DFT results

| Compound | Symmetry | System | experiment | Method | Remark | Result |
|---|---|---|---|---|---|---|
| orthorhombic Ti7Rh(100) slab | Immm, orthorhombic | 7.7 Å thin film | - | r2SCAN meta-GGA | - | electronic DOS in a window of about ±0.2 eV centered on the Fermi energy 1.285 states/eV per atom |
| ZrAu | P4/mmm | - | - | LDA+SOC | doubtful: it includes the strain energy of another functional's geometry | E_f -0.56 eV per atom |
| monoclinic K2SnBr4(110) slab | C2/m, monoclinic | 8.1 Å thin film | - | r2SCAN+D3(BJ)-ATM | - | surface energy per unit area 0.18 J/m² |
| D03 Fe3Ga | - | - | ordered moment = 2.18 μB (for Fe, 298 K, site D) | DFT (PBEsol) | - | electronic DOS in a window of about ±0.4 eV centered on the Fermi energy 0.995 states/eV per atom; spin polarization P close to the Fermi level -24.39 %; highest spin moment of any atom 2.411 Bohr magnetons |
| Y2WO6 | P42/mnm | Nb substituting for W, 1 in 4 | - | N12 | doubtful: the moment doesn't fit the electron count, so bands are partly filled on this k-mesh | total spin magnetic moment of the cell 0.786 Bohr magnetons; highest spin moment of any atom 0.129 Bohr magnetons |
| orthorhombic NaCa3Bi2H(100) slab | Immm, orthorhombic | 4.6 Å thin film | - | HSE06 hybrid DFT | doubtful: it includes the strain energy of another functional's geometry | surface energy per unit area 0.63 J/m² |
| tetragonal Ta2Ru3Co3 | P4mm, tetragonal | neutral ruthenium-on-cobalt antisite defect (Ru_Co) (next to 4 Co, 4 Ru and 4 Ta), supercell of 32 atoms | - | HSE06 hybrid DFT | - | electronic DOS in a window of about ±0.4 eV centered on the Fermi energy 0.651 states/eV per atom |
| Au5In2 | C2/c | (001) surface, 11.3 Å film | - | HISS | - | calculated VBM–CBM gap 0.00 eV |